Computed values

We ran ωB97M-V//r2SCAN+rVV10 on acetic acid adsorbed on aminated monoclinic HfO2(001), with 3.8 bridging NH2 and 3.8 bridging OH per nm² (coverage 0.95 per nm², reacted: split into C2H3O2 (on Hf) and H (on N), 1 O-H bond opened) (remark: not checked against measurements; the surface is metastable, as it has a lower form; other products may be lower) and found that its energy change on reactive adsorption of the gas-phase molecule (negative if exothermic) is -1.87 eV.
We ran rev-vdW-DF2 on subsurface interstitial P under the Ni-terminated δ-Ni2Si(100) surface (axes b < a < c, 1.9 P atoms/nm², most stable site up to 2.15 Å deep) (remark: a host atom moved far off its site) and found that its maximum atomic displacement d_max in the host is 1.44 Å and its energy penalty for host lattice deformation is 1.40 eV.
When the gas-phase ion-pair formation e⁻ + GeF4(NCMe) → GeF3(NCMe)⁺ + F⁻ + e⁻ (NCMe: acetonitrile) is calculated with PBE0-D3(BJ)//ωB97X-D3(BJ) (remark: not checked against measurements), the 0 K thermochemical threshold energy is 8.60 eV.
We ran transition-state theory on ωB97M-V//r2SCAN+rVV10 with a CCSD(T) cluster correction on the reaction GeH4(g) + H* → GeH3* + H2(g) (exchange with a surface group; the molecule's Ge atom gives one of its own H atoms to the leaving group, and takes the surface's) at a surface Si atom that is rebonded to a step on hydrogen-terminated Si(001)-2×1 surface with SB steps in the rebonded configuration (surface supercell of 4.73 nm²) (remark: not checked against measurements) and found that its log10 r (r in s⁻¹ per free site), from the gas phase at 1 Torr and 400 °C is -9.3, its log10 r (r in s⁻¹ per free site), from the gas phase at 1 Torr and 600 °C is -5.9, its log10 r (r in s⁻¹ per free site), from the gas phase at 1 Torr and 800 °C is -3.8, its log10 r (r in s⁻¹ per free site), from the gas phase at 1 Torr and 1000 °C is -2.2, its log10[k(400 °C)/s⁻¹], starting from the adsorbed state is -2.3 and its log10[k(600 °C)/s⁻¹], starting from the adsorbed state is 1.4.
When the TS for the abstraction HfF4 + SiH3 → HfF3 + SiH3F in the gas phase (on the doublet potential energy surface) is calculated with ωB97X-D3(BJ), the abs(ν_imag) is 153 1/cm, the Hf–Si distance for the extra bond between the two reactants is 2.84 Å, the MBO of the extra Hf–Si bond between the two reactants is 0.55, the net Hirshfeld charge on the first reactant moiety is -0.10 e and the fragment spin population of reactant 1 is 0.54.
We ran transition-state theory on optB88-vdW//r2SCAN+rVV10 on the reaction Hf(MeCp)2Me(OMe) → C14H19HfO* + H* (by C-H scission; Hf(MeCp)2Me(OMe) = methoxo(methyl)bis(methylcyclopentadienyl)hafnium) at a full inhibitor layer of pyridine (bound by pyridine → C5H4N* + ½ H2; 4.7 per nm²), less one molecule per cell, on pristine W(110) (in-plane cell area 1.48 nm², pressure of the gas 10 Pa) (remark: not checked against measurements; a product has no bond to the surface, and might desorb; the reference layer relaxed to a lower form; with estimated vibrations) and found that its log k_b (base 10, backward reaction, s⁻¹) at 250 °C is 8.1.
We ran r2SCAN+rVV10 on the etch step (*NH)(*O)2SiF + HF(g) + HF(g) → (*NH)(*O)SiF2 + *OH + HF(g) (HF breaking the Si-O back bond, with a second HF as the proton's relay; NH in place of one of the site's O neighbours) on α-cristobalite SiO2(101) with 4.9 single silanols per nm² (1.63 nm² cell) and found that its zero-point contribution to the activation barrier measured from the adsorbed reactant is 0.00 eV, its zero-point correction to the barrier measured from the separated reactants is 0.16 eV, its vibrational zero-point term in the energy of co-adsorption of both unreacted molecules is 0.17 eV and its zero-point energy correction to the reaction energy from separated reactants to separated products is 0.09 eV.
We ran B3LYP-D4/C-PCM on TS1 for Si-O cleavage of Si(OH)2F-OSiH3 (SiO2 cluster model) by aqueous F⁻ (3 further explicit waters, etchant at 1 mol/L, associative path; at this point: Si-F forms) and found that its interatomic distance r(Si-O) for the bond to the departing group is 1.636 Å, its magnitude of the unstable-mode frequency is 150 1/cm, its r(Si–F, forming) is 2.320 Å and its ∠(forming bond, bond to LG) is 80 degrees.
We ran rev-vdW-DF2 on a (103)-oriented surface of diplatinum silicide (Pt2Si) (I4/mmm) (outer planes as cut: Pt/Si/Pt/Pt at depths of 0.0/0.4/0.9/1.8 Å, axes: 4.0 × 4.0 × 6.0 Å) (remark: not checked against measurements) and found that its E_vac − E_F is 5.26 eV. When Pt2Si (I4/mmm) is measured, the work function is 5.6 eV (approximate mid-value of reported values).
We ran B3LYP-D4/C-PCM on the third transition state in the aqueous cleavage of the Si-O bond of Si(OSiH3)2Cl-OSiH3 (a cluster model of SiO2) by HF with H3O⁺ (3 further explicit waters, etchant at 1 mol/L, its parts already together, associative path; at this point: Si-O breaks) and found that its interatomic distance r(Si-O) for the bond to the departing group is 2.252 Å and its magnitude of the unstable-mode frequency is 128 1/cm.
We ran ωB97M-V/SMD//B3LYP-D4 on the second transition state in the aqueous cleavage of the Si-O bond of Si(OH)3-OSiH3 (a cluster model of SiO2) by acetic acid (3 further explicit waters, etchant at 1 mol/L, associative path; at this point: Si-O breaks and H transfer) and found that its Wiberg bond index of the Si–O bond to the leaving group is 0.20, its intrinsic atomic orbital (IAO) charge on the Si center is 1.90 e and its charge of the departing O atom in the intrinsic atomic orbital basis is -0.88 e.
When the dissociation of SnOF2 into SnOF and F in the gas phase is calculated with CCSD(T)//ωB97X-D3(BJ) (remark: not checked against measurements), the BDE at 0 K is 3.88 eV.
We ran rev-vdW-DF2//r2SCAN+rVV10 on ZrCp2Me2 adsorbed on hydroxylated α-Al2O3(0001), with 15.3 bridging OH per nm² (molecularly adsorbed at 0.73 per nm²) (remark: not checked against measurements) and found that its adsorbate binding energy E_b (more negative = stronger binding) is -0.75 eV.
When Tl-substituted InAs (F-43m, 3.12% Tl occupancy on the In site, 5.6×10²⁰ cm⁻³) (periodic dopant array, charge state q = 0, cell fixed to the undoped r2SCAN+rVV10 lattice, no SOC) is calculated with LAK on r2SCAN geometries (remark: the same calculation in HSE06 missed its lab check), the calculated bandgap shift upon doping, measured between the host-like band edges is -0.067 eV.
When t-phase Hf0.5Zr0.5O2 (space group P42/nmc) (epitaxially strained to the (011) plane of the polar phase at -2% biaxial strain, in its own lowest-energy orientation, single Hf16Zr16O64 SQS) is calculated with r2SCAN+rVV10, the average transverse effective charge Z*_T of Hf is 5.34 e, the average transverse effective charge Z*_T of Zr is 5.43 e and the average transverse effective charge Z*_T of O is -2.69 e.
When interstitial B (B_i) diffusion in rhodium monosilicide (RhSi) (Pnma) is calculated with RPBE on rescaled r2SCAN geometries (remark: not checked against measurements), the [100] migration barrier ΔE_mig without zero-point vibrational energy (ZPVE) is 0.85 eV and the activation energy for migration parallel to [100] including r2SCAN zero-point energy is 0.85 eV.